First-principles data

Within LDA, TiO2 in the rutile structure with O partially replaced by N and F (1 and 1, respectively, in 8 formula units) (most stable configuration found, fully relaxed cell, monoclinic Cm, parent rutile axes with a ≤ b, monodomain, constant strain, T = 0 K) (remark: the same calculation in r2SCAN+rVV10 missed its lab check; undoped rutile TiO2 comes out much too soft) is found to have a smallest eigenvalue of the static dielectric tensor of 81.6, a second-largest principal static dielectric constant of 99.1 and a largest principal static dielectric constant of 144.

Ga-substituted rutile TiO2 (8-f.u. supercell, 2 Ga_Ti, 1 oxygen vacancy) (single-domain (110) thin film coherent with SnO2, at 0 K and constant strain, energetically preferred among sampled configurations, P1 structure, axes a ≤ b of the rutile parent cell) was studied in LDA (remark: the same calculation in r2SCAN+rVV10 missed its lab check; for one orientation of the dopants; the cell is polar, so this may be a frozen ferroelectric's response; undoped rutile TiO2 comes out much too soft), where its smallest eigenvalue of the static dielectric tensor equals 31.8, its second-largest principal static dielectric constant equals 39.1 and its largest principal static dielectric constant equals 60.6.

Within GGA-PBEsol, rutile-type TiO2 with 1 substitutional N on the O sublattice and 1 interstitial H per 8-formula-unit cell (most stable configuration found, fully relaxed cell, monoclinic Cm, parent rutile axes with a ≤ b, monodomain, constant strain, T = 0 K) (remark: the same calculation in r2SCAN+rVV10 missed its lab check; a very soft mode makes the permittivity uncertain along one axis; the cell is polar, so this may be a frozen ferroelectric's response; its symmetry isn't settled; undoped rutile TiO2 comes out much too soft) is found to have a smallest eigenvalue of the static dielectric tensor of 101, a second-largest principal static dielectric constant of 165 and a lower bound on the highest principal static permittivity of 350.

Within LDA, perovskite SrTiO3 with 1 Sr replaced by Ba in a supercell of 4 formula units ((110) film at +2% biaxial strain, space group Pm, pseudocubic axes a ≤ b, single domain at 0 K and fixed strain) (remark: the same calculation in r2SCAN+rVV10 missed its lab check; a very soft mode makes the permittivity uncertain normal to the film; for one orientation of the dopants; the cell is polar, so this may be a frozen ferroelectric's response; omits the quantum motion that keeps real SrTiO3 non-polar) is found to have a smallest eigenvalue of the static dielectric tensor of 53.0, a second-largest principal static dielectric constant of 178 and a largest principal static dielectric constant of 264.

Ga-substituted rutile TiO2 (8-f.u. supercell, 2 Ga_Ti, 1 oxygen vacancy) (single-domain (110) thin film coherent with RuO2, at 0 K and constant strain, energetically preferred among sampled configurations, P1 structure, axes a ≤ b of the rutile parent cell) was studied in LDA (remark: the same calculation in r2SCAN+rVV10 missed its lab check; for one orientation of the dopants; the cell is polar, so this may be a frozen ferroelectric's response; undoped rutile TiO2 comes out much too soft), where its smallest eigenvalue of the static dielectric tensor equals 55.6, its second-largest principal static dielectric constant equals 70.1 and its largest principal static dielectric constant equals 88.1.

rock-salt MgO with 4 Be for Mg in 16 formula units (one quasi-random cell, (001) film at -1% biaxial strain, space group P1, pseudocubic axes a ≤ b, single domain at 0 K and fixed strain) was studied in r2SCAN+rVV10 with PBEsol's Born charges and ε∞ (remark: this method missed its lab check; r2SCAN+rVV10 misses the rise in permittivity seen in real (Be,Mg)O films), where its smallest eigenvalue of the static dielectric tensor equals 8.21, its second-largest principal static dielectric constant equals 9.07 and its largest principal static dielectric constant equals 11.6.

Within r2SCAN+rVV10 with PBEsol's Born charges and ε∞, a perovskite (SrHfO3)_8 cell with 1 O missing and Y occupying 2 of the Hf positions (minimum-energy configuration among those sampled, fully optimized, Pm symmetry, a ≤ b ≤ c in pseudocubic notation, monodomain, clamped-cell response at 0 K) (remark: this method missed its lab check) is found to have a smallest eigenvalue of the static dielectric tensor of 23.0, a second-largest principal static dielectric constant of 26.1 and a largest principal static dielectric constant of 31.3.

Ba/F co-substituted rutile TiO2 (1 Ti-site Ba and 2 O-site F per 16 f.u.) (lowest-energy configuration found, relaxed to zero stress, space group P1, ideal rutile axes with a ≤ b, single domain at 0 K and constant strain) was studied in r2SCAN+rVV10 with PBEsol's Born charges and ε∞ (remark: this method missed its lab check; the rutile cell is partly reconstructed; the rutile cell can't hold a distortion that may lower it; undoped rutile TiO2 comes out much too soft), where its smallest eigenvalue of the static dielectric tensor equals 56.9, its second-largest principal static dielectric constant equals 87.2 and its largest principal static dielectric constant equals 196.

Within GGA-PBEsol, TiO2 in the rutile structure with Ti partially replaced by Al and Ta (1 and 1, respectively, in 8 formula units) (single-domain epitaxial (110) film at 0 K, biaxial strain of 0%, fixed cell, most stable of the arrangements tested, Cm phase, ideal rutile frame with a ≤ b) (remark: the same calculation in r2SCAN+rVV10 missed its lab check; for one orientation of the dopants; the cell is polar, so this may be a frozen ferroelectric's response; undoped rutile TiO2 comes out much too soft) is found to have a smallest eigenvalue of the static dielectric tensor of 100, a second-largest principal static dielectric constant of 105 and a largest principal static dielectric constant of 151.

Within LDA, perovskite SrHfO3 with 2 Ba for Sr in 8 formula units (one quasi-random cell, stress-free, space group P21/m, pseudocubic axes a ≤ b ≤ c, single domain at 0 K and fixed strain) (remark: the same calculation in r2SCAN+rVV10 missed its lab check) is found to have a smallest eigenvalue of the static dielectric tensor of 27.1, a second-largest principal static dielectric constant of 31.8 and a largest principal static dielectric constant of 34.2.

perovskite SrHfO3 with 1 Al for Hf and 1 interstitial H in 8 formula units (lowest arrangement found, stress-free, space group P1, pseudocubic axes a ≤ b ≤ c, single domain at 0 K and fixed strain) was studied in GGA-PBEsol (remark: the same calculation in r2SCAN+rVV10 missed its lab check; the cell is polar, so this may be a frozen ferroelectric's response), where its smallest eigenvalue of the static dielectric tensor equals 24.9, its second-largest principal static dielectric constant equals 26.9 and its largest principal static dielectric constant equals 45.1.

SrTiO3 perovskite ((110) film at +1% biaxial strain, space group Cc, pseudocubic axes a ≤ b, single domain at 0 K and fixed strain) was studied in LDA (remark: the same calculation in r2SCAN+rVV10 missed its lab check; the cell is polar, so this may be a frozen ferroelectric's response; omits the quantum motion that keeps real SrTiO3 non-polar), where its smallest eigenvalue of the static dielectric tensor equals 317, its second-largest principal static dielectric constant equals 430 and its largest principal static dielectric constant equals 790.

Within LDA, a coherent, periodic multilayer of rock-salt-type MgO and BeO with layers parallel to (110) (2 and 1 cation planes in turn, stress-free, space group P21/m, pseudocubic axes a ≤ b, single domain at 0 K and fixed strain) (remark: not checked against measurements; r2SCAN+rVV10 misses the rise in permittivity seen in real (Be,Mg)O films) is found to have a smallest eigenvalue of the static dielectric tensor of 7.60, a second-largest principal static dielectric constant of 8.30 and a largest principal static dielectric constant of 11.1.

PbSnO3 perovskite (R3c, fully optimized at zero pressure, pseudocubic axes ordered a ≤ b ≤ c, single-domain fixed-cell response at 0 K) was studied in r2SCAN+rVV10 with PBEsol's Born charges and ε∞ (remark: not checked against measurements; the cell is polar, so this may be a frozen ferroelectric's response), where its smallest eigenvalue of the static dielectric tensor equals 56.1, its second-largest principal static dielectric constant equals 70.6 and its largest principal static dielectric constant equals 71.1.

rutile TiO2 ((001) film at +1% biaxial strain, space group I212121, the ideal rutile cell's axes a ≤ b, single domain at 0 K and fixed strain) was studied in GGA-PBEsol (remark: the same calculation in r2SCAN+rVV10 missed its lab check; its symmetry isn't settled; undoped rutile TiO2 comes out much too soft), where its smallest eigenvalue of the static dielectric tensor equals 181, its second-largest principal static dielectric constant equals 189 and its largest principal static dielectric constant equals 520.

Sr-substituted rutile TiO2 (16-f.u. supercell, 1 Sr_Ti, 1 oxygen vacancy) (most stable configuration found, fully relaxed cell, monoclinic Cm, parent rutile axes with a ≤ b, monodomain, constant strain, T = 0 K) was studied in LDA (remark: the same calculation in r2SCAN+rVV10 missed its lab check; the rutile cell is partly reconstructed; the rutile cell can't hold a distortion that may lower it; the cell is polar, so this may be a frozen ferroelectric's response; undoped rutile TiO2 comes out much too soft), where its smallest eigenvalue of the static dielectric tensor equals 74.0, its second-largest principal static dielectric constant equals 109 and its largest principal static dielectric constant equals 217.